First-principles data

1. HfInSeS (space group R3m): SevenNet-0 (machine-learned potential) volume 24.8 Å³/atom
2. Au2ZnIn2Se4S (space group Cm): DFT-PBEsol mean distance from the Au site to its 4 nearest neighbours 2.561 Å
3. half-Heusler HfIrSb (space group F-43m): hybrid DFT (HSE06) bulk modulus 176 GPa
4. Ba2Cu2STe2 (space group C2/m): DFT-PBEsol (remark: doubtful) mean electron mass 0.49 m_e
5. intermetallic TaPt2Cu (space group Pmmm): hybrid DFT (HSE06) (remark: without LO-TO splitting) top optical phonon 194 cm-1
6. yttrium gold copper germanide (Y2AuCuGe2) (space group P3m1): DFT (r2SCAN) energy of formation -0.84 eV/atom
7. intermetallic CuSn4 (space group Ccce), -1% [010] uniaxial strain: DFT-PBEsol lowest optical phonon at the zone centre (negative if imaginary) 34.70 cm⁻¹
8. BaS3 (space group Aea2): PET-OMat-S+D3(BJ) (machine-learned potential) (remark: without LO-TO splitting) top optical phonon 465 cm-1